Calculated properties

MACE-MPA-0 (machine-learned potential) predicts that Ag4BaO4Sr (space group I-4m2) (remark: doubtful: the cell and its end members may not have kept one structure) has a mixing enthalpy with respect to I41/amd BaAg2O2 and I41/amd SrAg2O2 of 8.171 meV per atom.